First-principles data

According to r²SCAN, TiFe2Pt3 [Pmmm, orthorhombic] has a bulk resistivity times mean free path along the axis where the product is largest of 23.3 ×10⁻¹⁶ Ω m² and a transport spin polarisation of 16 %.

According to r²SCAN, Ca2Pt3ZnSi4 [P-4m2, tetragonal] has a bulk resistivity times mean free path along the axis where the product is largest of 23.0 ×10⁻¹⁶ Ω m².

At the r²SCAN level, Mg8Rh2Ga [C2/m, monoclinic] shows a bulk resistivity times mean free path along the axis where the product is largest of 24.1 ×10⁻¹⁶ Ω m².

According to r²SCAN, Zr2TiPd [P4/mmm] has a bulk resistivity times mean free path along the axis where the product is largest of 19.6 ×10⁻¹⁶ Ω m².

According to r²SCAN+rVV10, LaGaBi2 [P4/mmm, tetragonal] has a bulk resistivity times mean free path along the axis where the product is largest of 19.2 ×10⁻¹⁶ Ω m².

According to r²SCAN, CaLaCuGe3 [Fmmm, orthorhombic] has a bulk resistivity times mean free path along the axis where the product is largest of 47.9 ×10⁻¹⁶ Ω m².

At the r²SCAN level, MoCrP2 [Imm2, orthorhombic] shows a bulk resistivity times mean free path along the axis where the product is largest of 155 ×10⁻¹⁶ Ω m².

According to r²SCAN, Sr2LaAu3 [Cmmm, orthorhombic] has a bulk resistivity times mean free path along the axis where the product is largest of 21.6 ×10⁻¹⁶ Ω m².

At the r²SCAN level, Mn2AuN [P21/m] shows a bulk resistivity times mean free path along the axis where the product is largest of 32.6 ×10⁻¹⁶ Ω m².

At the r²SCAN level, Cu5As [Cmmm, orthorhombic] shows a bulk resistivity times mean free path along the axis where the product is largest of 11.2 ×10⁻¹⁶ Ω m².

At the r²SCAN level, Pt3B [Imm2, orthorhombic] shows a bulk resistivity times mean free path along the axis where the product is largest of 11.0 ×10⁻¹⁶ Ω m².

According to r²SCAN, Sc2Zr4Ga3N3 [C2/c] has a bulk resistivity times mean free path along the axis where the product is largest of 48.0 ×10⁻¹⁶ Ω m².

At the r²SCAN level, LaScRh [P4/nmm, tetragonal] shows a bulk resistivity times mean free path along the axis where the product is largest of 13.8 ×10⁻¹⁶ Ω m².

According to r²SCAN, Mn2Pd3Zn [P2/m] has a bulk resistivity times mean free path along the axis where the product is largest of 43.0 ×10⁻¹⁶ Ω m².

At the r²SCAN level, Nb2Co2Pd [P4/mbm] shows a bulk resistivity times mean free path along the axis where the product is largest of 21.7 ×10⁻¹⁶ Ω m².

At the r²SCAN level, ScIrAs [P-62m] shows a bulk resistivity times mean free path along the axis where the product is largest of 46.8 ×10⁻¹⁶ Ω m².

According to r²SCAN, Ba3Ga2Si3 [Cmcm, orthorhombic] has a bulk resistivity times mean free path along the axis where the product is largest of 145 ×10⁻¹⁶ Ω m².

At the r²SCAN level, Sc5ZnGa4 [P4/mmm, tetragonal] shows a bulk resistivity times mean free path along the axis where the product is largest of 38.1 ×10⁻¹⁶ Ω m².

At the r²SCAN level, Pd6CuSb [C2/m, monoclinic] shows a bulk resistivity times mean free path along the axis where the product is largest of 16.6 ×10⁻¹⁶ Ω m².

At the r²SCAN level, Mg3Al4 [R-3m, rhombohedral] shows a bulk resistivity times mean free path along the axis where the product is largest of 12.5 ×10⁻¹⁶ Ω m².

According to r²SCAN, CaLaGe [P-62m] has a bulk resistivity times mean free path along the axis where the product is largest of 168 ×10⁻¹⁶ Ω m² and a transport spin polarisation of 78 %.

At the r²SCAN level, Pd5ZnIn2 [Pbam] shows a bulk resistivity times mean free path along the axis where the product is largest of 22.9 ×10⁻¹⁶ Ω m².

According to r²SCAN+rVV10, K2NaSnAs2 [Ibam, orthorhombic] has a bulk resistivity times mean free path along the axis where the product is largest of 316 ×10⁻¹⁶ Ω m².

According to r²SCAN, ScTi5Ir6 [Immm, orthorhombic] has a bulk resistivity times mean free path along the axis where the product is largest of 16.6 ×10⁻¹⁶ Ω m².

According to r²SCAN, Ag5GaAl2 [Immm, orthorhombic] has a bulk resistivity times mean free path along the axis where the product is largest of 13.2 ×10⁻¹⁶ Ω m².

According to r²SCAN, Zr2PdGa3 [P63/mmc] has a bulk resistivity times mean free path along the axis where the product is largest of 26.1 ×10⁻¹⁶ Ω m² and a transport spin polarisation of -17 %.

According to r²SCAN, Ti4WIr3 [P4/mmm, tetragonal] has a bulk resistivity times mean free path along the axis where the product is largest of 35.9 ×10⁻¹⁶ Ω m².

At the r²SCAN level, Y5In2As [I4/mcm] shows a bulk resistivity times mean free path along the axis where the product is largest of 41.7 ×10⁻¹⁶ Ω m².

According to r²SCAN, YbCd2 [P63/mmc] has a bulk resistivity times mean free path along the axis where the product is largest of 19.6 ×10⁻¹⁶ Ω m².

According to r²SCAN, Mn2PtSb6 [P-31m, trigonal] has a bulk resistivity times mean free path along the axis where the product is largest of 39.0 ×10⁻¹⁶ Ω m².

At the r²SCAN level, TmNi2B2C [I4/mmm] shows a bulk resistivity times mean free path along the axis where the product is largest of 10.4 ×10⁻¹⁶ Ω m².

At the r²SCAN level, PuGa6 [P4/nbm, tetragonal] shows a bulk resistivity times mean free path along the axis where the product is largest of 41.9 ×10⁻¹⁶ Ω m².